Simulation summary

According to LDA, K2MnI5Cl (space group I4mm, no. 107) (remark: doubtful: it includes the strain energy of another functional's geometry) has a mixing energy relative to K2MnCl6 and K2MnI6 in the Fm-3m structure of 10.29 meV/atom. According to LDA, K2MnI2Cl4 (space group I4/mmm) (remark: doubtful: it includes the strain energy of another functional's geometry) has a mixing energy relative to K2MnCl6 and K2MnI6 in the Fm-3m structure of 18.33 meV/atom.